Simulation summary

When an adsorbed Pt monomer on Cu(100) stretched biaxially by 1.5% is calculated with transition-state theory on r²SCAN+rVV10 (remark: not checked against measurements; the prefactor is assumed, and may be tenfold off), the exchange rate per path with a surface atom at 25 °C is 37 s⁻¹, the exchange rate per path with a surface atom at 100 °C is 5600 s⁻¹, the exchange rate per path with a surface atom at 250 °C is 1.7e+06 s⁻¹ and the exchange rate per path with a surface atom at 400 °C is 4.1e+07 s⁻¹.